Computed values

At the rSCAN level, BeZnS₂ [P4̄m2] (+3% isotropic strain within the (001) plane) shows a volume of 17 Å3/atom.
According to r2SCAN+D3(BJ), ThOHI [R3̄m] has a formation energy of -2.4 eV atom⁻¹.
At the HSE level, ScPdF₆ [P1̄] shows a lowest Γ-point phonon frequency excluding acoustic modes (imaginary reported as negative) of 80.27 cm⁻¹.
At the GGA-PBEsol level, AuCuAsO4 [I-4] shows a formation energy of -0.6 eV atom⁻¹.
According to HSEsol, HfZn3 [Pm-3m] has a calculated bandgap energy of 0.0 eV.
At the optB86b-vdW level, Sn₂TaSe₄Te₂ [C2/m] ((001) plane strained biaxially by +1%, remaining dimensions unchanged) shows a DOS near EF (about ±0.2 eV) of 0.519 states/eV per atom.
According to GGA-PBEsol, La₄ZnIn [P4/mmm] has an elastic tensor component C33 of 34.75 GPa, an elastic tensor component C44 of 23.45 GPa, a ħω_p (directional average) of 4.291 eV, a bare in-plane plasma frequency ωp,ab of 4.773 eV, a Drude ħω_p (c-axis component) of 3.111 eV and a product of resistivity and electron mean free path, averaged over directions of 11.08 10⁻¹⁶ Ω m².
According to HSE12s, W₂IrPt [Cmmm] has a calculated bandgap energy of 0.0 eV.
At the r2SCAN+D3(BJ)-ATM level, Ca₂NI [P6₃/mmc] (+1% isotropic strain within the (101̄0) plane) shows a static dielectric constant ε0 of 14.
At the HISS level, ScSbCo₂O₆ [R3] (remark: not the ground state) shows a volume of 11 Å3/atom.
At the r2SCAN+rVV10 level, Y₂NiAg [Amm2] (under +2.25% shear between [001] and [100]) shows a calculated bandgap energy of 0.0 eV.
At the r²SCAN level, CaAuCuGe2 [I-4m2] shows a resistivity ρ at 300 K of 17 micro-ohm cm.